Computed values

Compound	Space group	Case	Theory	Result
H₃Na₂Rb	#71	-	LDA (VWN)+SOC	calculated smallest direct gap 2.862 eV
Cd₂HgSeTe₂	#8	-	HSE06	calculated smallest direct gap 0.865 eV
Hf₂PtS₅Se	#156	+2% uniaxial strain along [1-100], other dimensions held	HSE06+D3(BJ)	calculated smallest direct gap 1.925 eV; energy relative to the unstrained cell 4.392 meV/atom; uniaxial stress, positive in tension 3.419 GPa
AlB4N5	I-4	at 6 GPa	PBEsol	calculated smallest direct gap 4.517 eV
Ba2ReH7	Cm	-0.8% biaxial strain in the (001) plane	HSE06	calculated smallest direct gap 2.680 eV
O₂TeY₂	#139	+1.6% uniaxial strain along [100], other dimensions held	SCAN0	calculated smallest direct gap 3.904 eV
AsO₄Sc	#65	-	r²SCAN	calculated smallest direct gap 1.508 eV
IrPZr	#216	-	HSE06	calculated smallest direct gap 1.586 eV
ClLiNa₂O	#123	-	HSE12s	calculated smallest direct gap 4.836 eV
Bi₂O₆Sr	#162	at 6 GPa	HSE06	calculated smallest direct gap 3.079 eV
Cu₂HfSe₅Sr₂	#12	-	mTASK	calculated smallest direct gap 0.883 eV
ClSTl₃	#12	-	HSE06	calculated smallest direct gap 1.507 eV
FK₂O₂Rh	#164	-	B3LYP	calculated smallest direct gap 3.968 eV
3R-AlCuO₂	-	+1.5% biaxial strain in the (10-10) plane, other dimensions held	AM05+U	calculated smallest direct gap 3.379 eV
AcHgIO₆	#149	-1.5% biaxial strain in the (0001) plane	HSE06	calculated smallest direct gap 3.264 eV
InN₃Sc₂	#164	-0.5% uniaxial strain along [0001]	HSE06	calculated smallest direct gap 3.357 eV